{"formula": "zirconium carbide (ZrC)", "sg": "Fm-3m", "case": "under (110)[1-10] shear, all other stress components relaxed", "xc": "r²SCAN", "remark": "not checked against measurements; approximate; only a few wavevectors were tested", "ideal strength (true stress, limited by phonon instability) [GPa]": 17.7, "engineering shear strain at the onset of instability [%]": 10.6}
{"formula": "copper iodide (CuI)", "sg": "F-43m", "case": "under uniaxial tension along [110], all other stress components relaxed", "xc": "r²SCAN", "remark": "not checked against measurements; approximate; only a few wavevectors were tested", "ideal strength (true stress, limited by phonon instability) [GPa]": 4.73, "nominal tensile strain at the onset of instability [%]": 16.6}
{"formula": "Al3Sc", "sg": "Pm-3m", "case": "L12 structure, in hydrostatic tension", "xc": "r²SCAN", "remark": "not checked against measurements; approximate; only a few wavevectors were tested", "ideal strength (true stress, limited by phonon instability) [GPa]": 14.9, "average nominal linear strain at the onset of instability [%]": 11.1}
{"formula": "Rh", "sg": "Fm-3m", "case": "uniaxial tension along [111] superimposed on a constant hydrostatic pressure of 4 GPa, other stress components relaxed, stress and strain relative to the hydrostatic state", "xc": "r²SCAN", "remark": "not checked against measurements; run without spin, though a magnetic state lies lower at the highest stress; approximate; only a few wavevectors were tested", "ideal strength (true stress, limited by phonon instability) [GPa]": 32.6, "nominal tensile strain at the onset of instability [%]": 9.2}